Simulation summary

DFT-r2SCAN gives the Ca-Zn-Ga compound CaZnGa2 (space group Cmcm, orthorhombic) a formation energy of -0.4 eV per atom.

mBEEF gives KPdO6Br (space group P312, trigonal) (remark: doubtful) a me* of 2.33 m₀.

DFT-PBEsol predicts that K2PtSe2 (potassium platinum selenide) (space group Cmc21, orthorhombic) has a directional harmonic mean hole mass ⟨1/mh*⟩⁻¹ of 2.063 m₀, a Hill-averaged shear modulus GH of 12.61 GPa, a Young's modulus E in the Hill approximation of 33.33 GPa, a ν_VRH of 0.322 and a longitudinal sound velocity vl (polycrystalline) of 3.022 km s⁻¹.

DFT-r2SCAN gives InGa4P2Sb3 (space group R3m, rhombohedral) (at a pressure of 2 GPa) a calculated band gap of 0.0 eV.

PET-OMat-S (machine-learned potential) predicts that Ba2OsH6 (barium osmium hydride) (space group Fm-3m, cubic) (remark: without LO-TO splitting) has a highest optical phonon frequency at Γ of 1847 cm⁻¹.

DFT-PBEsol predicts that Cs5ClI4 (space group Immm) has a formation energy of -1.8 eV per atom.

DFT-r2SCAN gives HgIn4As4S (space group R3m) (on the lattice of HgIn4P4S) (remark: without LO-TO splitting) a highest optical phonon frequency at Γ of 342 cm⁻¹.

DFT-HSE06 gives KRbO (potassium rubidium oxide) (space group P4/nmm, tetragonal) (remark: without LO-TO splitting) a highest optical phonon frequency at Γ of 351 cm⁻¹.